DFT results

Task: estimate the GGA-PBEsol result for the (10$\bar{1}$0) surface of ordered Si$_{0.5}$Sn$_{0.5}$ [P$\bar{3}$m1] (H-passivated thin film, t = 7.3 Å).
Answer: EA 3.69 eV

Task: estimate the GGA-PBEsol result for the neutral Br vacancy (next to 3 Ca) in a sheet of Ca$_{2}$MnBr$_{6}$ (27-atom supercell) (remark: doubtful).
Answer: EA 3.58 eV

Task: estimate the HSE result for the (001) surface of BaAgSn [P2$_{1}$3] (t$_{film}$ = 7.3 Å) (remark: doubtful: this k-mesh is coarse for a metal).
Answer: EA 2.19 eV

Task: estimate the r²SCAN result for a 2D form of Ga4TeSeS2 (remark: doubtful).
Answer: EA 3.86 eV

Task: estimate the GGA-PBEsol result for the (10$\bar{1}$0) surface of magnesium cyanamide [R$\bar{3}$m] (t$_{film}$ = 4.7 Å).
Answer: EA 3.68 eV

Task: estimate the r²SCAN result for the (100) surface of Sr$_{3}$AsSb [Pmmn] (t$_{film}$ = 7.1 Å).
Answer: EA 3.45 eV

Task: estimate the r²SCAN+D3(BJ)-ATM result for the (11-20) surface of K2Na2HgAs2 [R-3m] (13.3 Å film).
Answer: EA 2.44 eV

Task: estimate the r²SCAN result for the (010) surface of B3NPAs [Cm] (5.9 Å film).
Answer: EA 4.16 eV

Q: What does AM05 give for the (100) surface of NaLaTiO4 [P4/nmm] (3.7 Å film)?
A: The EA is 1.69 eV.

Q: What does rMS-RPBEl give for the (11$\bar{2}$0) surface of MgCd$_{2}$Se$_{2}$Te [P3m1] (t$_{film}$ = 8.7 Å)?
A: The EA is 3.61 eV.

Task: estimate the r²SCAN+D4 result for the (100) surface of Ag$_{2}$InGaSe$_{2}$Te$_{2}$ [C2] (t$_{film}$ = 6.2 Å) (remark: doubtful: the cells may differ in a second way, such as a distortion that only some of them made, so their differences needn't come from the stated change).
Answer: EA 4.37 eV

Q: What does GGA-PBEsol give for the (010) surface of ThTlTe$_{2}$Br [P2$_{1}$/m] (t$_{film}$ = 4.4 Å)?
A: The EA is 3.54 eV.

Task: estimate the DFT-LDA result for the (11$\bar{2}$0) surface of Al$_{4}$PAsSb$_{2}$ [P3m1] (t$_{film}$ = 10.3 Å).
Answer: EA 4.13 eV

Task: estimate the r²SCAN+D4 result for the (100) surface of In$_{4}$GaAsSb$_{4}$ [Imm2] (t$_{film}$ = 9.0 Å).
Answer: EA 3.97 eV

Task: estimate the vdW-DF-cx result for the (10$\bar{1}$0) surface of Al$_{3}$PAs$_{2}$ [P6$_{3}$mc] (t$_{film}$ = 6.9 Å).
Answer: EA 3.93 eV

Task: estimate the r²SCAN result for the (11-20) surface of CsRbY2Se4 [P-6m2] (10.4 Å film).
Answer: EA 2.12 eV

Task: estimate the mBEEF result for the (100) surface of Ba2Ca2SbBiS [I4mm] (10.4 Å film).
Answer: EA 1.93 eV

Task: estimate the HSE result for the (311) surface of fluorite calcium fluoride (t$_{film}$ = 11.4 Å).
Answer: EA 1.22 eV

Task: estimate the r²SCAN result for the (100) surface of Ga$_{3}$Al$_{2}$P$_{3}$Sb$_{2}$ [Imm2] (t$_{film}$ = 6.1 Å).
Answer: EA 4.85 eV

Task: estimate the r²SCAN result for a (001) thin film of Ba$_{4}$PbAt$_{4}$ (around 11 Å in thickness, indices relative to the ordered structure's axes).
Answer: EA 2.67 eV

Q: What does DFT-LDA give for an atomically thin sheet of LaBrI$_{2}$ [Cmcm] (number of layers: 1)?
A: The EA is 4.02 eV.

Q: What does r²SCAN give for the (110) surface of Ag$_{2}$CdSiS$_{2}$Se$_{2}$ [Fmm2] (t$_{film}$ = 11.3 Å)?
A: The EA is 4.74 eV.

Task: estimate the DFT-LDA result for a sheet of PtSn2Nb2S10 [Cm] (1 layer).
Answer: EA 5.94 eV

Q: What does DFT-LDA give for the (110) surface of CsZnInP$_{2}$ [C2/m] (t$_{film}$ = 11.9 Å)?
A: The EA is 2.70 eV.

Task: estimate the GGA-PBEsol result for the (11$\bar{2}$0) surface of MgYCuP$_{2}$ [P3m1] (t$_{film}$ = 12.0 Å).
Answer: EA 3.30 eV

Task: estimate the r²SCAN result for the (010) surface of ordered Cd$_{0.4}$Zn$_{0.6}$S [Cm] (t$_{film}$ = 7.8 Å).
Answer: EA 3.76 eV

Q: What does rVV10 give for an atomically thin sheet of HfTeSe$_{4}$ [C2/m] (2 layers thick)?
A: The EA is 4.89 eV.

Q: What does r²SCAN give for the (11$\bar{2}$0) surface of Al$_{3}$B$_{2}$As$_{5}$ [R3m] (t$_{film}$ = 7.5 Å)?
A: The EA is 4.31 eV.

Task: estimate the MVS result for the (001) surface of CsAlSe2 [C2/c] (11.1 Å film).
Answer: EA 1.83 eV

Task: estimate the EV93 result for the (100) surface of Cd$_{3}$S$_{2}$Te [Imm2] (t$_{film}$ = 6.4 Å).
Answer: EA 3.37 eV

Task: estimate the HSE result for the (001) surface of SrMgGe [Pnma] (t$_{film}$ = 16.9 Å).
Answer: EA 2.07 eV

Q: What does GGA-PBEsol give for the (11$\bar{2}$0) surface of Ga$_{2}$Al$_{3}$As$_{2}$Sb$_{3}$ [R3m] (t$_{film}$ = 6.3 Å)?
A: The EA is 4.93 eV.